{"formula": "hexagonal La2O3", "sg": "No. 164", "case": "vacant lanthanum site next to a silicon-for-lanthanum substitution (VLa–SiLa), charge -1, spin 1/2, about C1 symmetry, nucleus: La with 7 O at 2.35 to 2.67 Å, 2.49 Å from the atom with the most spin, mean of 2 alike", "xc": "HSE06", "remark": "this charge is never the stable one; the isotropic part lacks core polarization", "isotropic ¹³⁹La hyperfine coupling a [MHz]": -29.8, "axial ¹³⁹La hyperfine coupling b (A∥ = a + 2b) [MHz]": 1.84}